{"compound": "ordered Zr0.625Ti0.375N", "space_group": "Cmm2", "system": "neutral vacant Ti site (site 1 of 2), 32-atom cell, from the pure elements", "method": "PET-OMAD-S (machine-learned potential)", "formation energy [eV]": 3.63}
{"compound": "Y5SiSe4", "space_group": "I4/m", "system": "neutral Se self-interstitial, 30-atom cell, from the pure elements", "method": "PBEsol", "formation energy [eV]": 1.99}
{"compound": "Ca2Pb", "space_group": "Pnma", "system": "neutral Cu interstitial defect, 24-atom cell, Pb-rich", "method": "LDA", "remark": "doubtful: it includes the strain energy of another functional's geometry", "formation energy [eV]": 1.24}
{"compound": "Y6CoI10", "space_group": "P-1", "system": "neutral Y-on-I antisite (site 3 of 5), 34-atom cell, from the pure elements", "method": "PET-OMat-S+D3(BJ) (machine-learned potential)", "formation energy [eV]": 4.45}
{"compound": "TaPt2", "space_group": "Immm", "system": "neutral vacant Pt site, 27-atom cell, Ta-rich", "method": "PBEsol", "formation energy [eV]": 1.56}
{"compound": "La2RuSi", "space_group": "R3m", "system": "neutral B interstitial, 28-atom cell, from the pure elements", "method": "rev-vdW-DF2", "remark": "doubtful: it includes the strain energy of another functional's geometry", "formation energy [eV]": 0.91}
{"compound": "Sr2Rh4Sn3Bi", "space_group": "P-4m2", "system": "neutral vacant Sr site, 30-atom cell, from the pure elements", "method": "LDA", "remark": "doubtful: it includes the strain energy of another functional's geometry", "formation energy [eV]": 4.05}
{"compound": "KTcCl3", "space_group": "Cc", "system": "neutral Tc self-interstitial, 40-atom cell, from the pure elements", "method": "r²SCAN+rVV10", "remark": "doubtful: it includes the strain energy of another functional's geometry", "formation energy [eV]": 3.06}